formula  space group  system  method  remark  result
B6As5Sb  Pm  ε_biax = -2% in the (100) plane  PET-OMat-S (machine-learned potential)  -  elastic strain energy 11.45 meV per atom; mean in-plane normal stress in the tension-positive convention -6.427 GPa
MgCd2Hg2Te5  I-4m2  uniaxial strain ε = +1% along [001]  r²SCAN  -  elastic strain energy 0.230 meV per atom; σ (uniaxial, tension positive) 0.229 GPa
SbS2  C2/m  ε_biax = +1.5% in the (001) plane  r2SCAN+D3(BJ)  -  elastic strain energy 3.176 meV per atom; mean in-plane normal stress in the tension-positive convention 1.447 GPa
Hf2Zr3N4  P-3m1  ε_biax = +3% in the (0001) plane  r²SCAN  doubtful  elastic strain energy 30.31 meV per atom
Ti4FeAu3  P4/mmm  ε_biax = -0.75% in the (110) plane  EAM (force field)  -  elastic strain energy 0.595 meV per atom; mean in-plane normal stress in the tension-positive convention -0.732 GPa
LiLa2FeO6  R-3  uniaxial strain ε = +0.75% along [0001]  SevenNet-0 (machine-learned potential)  not the ground state  elastic strain energy 0.223 meV per atom; σ (uniaxial, tension positive) 0.796 GPa
LaFCl2  P63/mmc  -1.6% biaxial strain in the (0001) plane  r2SCAN+D3(BJ)  -  elastic strain energy 6.798 meV per atom; mean in-plane normal stress in the tension-positive convention -2.757 GPa
Te2Se  R3m  +2.4% biaxial strain in the (0001) plane, other dimensions held  r2SCAN+D3(BJ)  -  elastic strain energy 9.242 meV per atom; mean in-plane normal stress in the tension-positive convention 1.945 GPa
Ti2Pt3Ni3  Pmmm  uniaxial strain ε = +0.5% along [010]  r²SCAN  -  elastic strain energy 0.205 meV per atom; σ (uniaxial, tension positive) 1.200 GPa
cubic potassium niobium oxide  -  uniaxially strained by +1% along [001], zero transverse strain  r2SCAN+D3(BJ)-ATM  -  elastic strain energy 1.655 meV per atom; σ (uniaxial, tension positive) 4.104 GPa
NiRu3Co2  Amm2  ε_biax = +1.5% in the (100) plane  PET-OMat-S (machine-learned potential)  -  elastic strain energy 7.341 meV per atom; mean in-plane normal stress in the tension-positive convention 6.176 GPa
Bi2TeI  R-3m  ε_biax = -0.8% in the (0001) plane  SevenNet-l3i5+D3(BJ) (machine-learned potential)  -  elastic strain energy 0.563 meV per atom; mean in-plane normal stress in the tension-positive convention -0.310 GPa